Calculated properties

Ti3VWSi3 (P6322) / PBE / mixing enthalpy with respect to P63/mcm Ti3V2Si3 and P63/mcm Ti3W2Si3: -13.06 meV atom⁻¹
Ti6V3WSi6 (P312) / PBE / mixing enthalpy with respect to P63/mcm Ti3V2Si3 and P63/mcm Ti3W2Si3: -7.548 meV atom⁻¹